Calculated properties

gaseous GeF4(PH3), name: tetrafluoro(phosphine)germanium
functional: ωB97X-D3(BJ)
Ge partial atomic charge (Hirshfeld): 0.61 e
Hirshfeld partial charge on each fluorine atom: -0.22 e
net Hirshfeld charge of the phosphine fragment: 0.29 e

gaseous GeF4, name: germanium tetrafluoride
functional: ωB97X-D3(BJ)
Ge partial atomic charge (Hirshfeld): 0.77 e
Hirshfeld partial charge on each fluorine atom: -0.19 e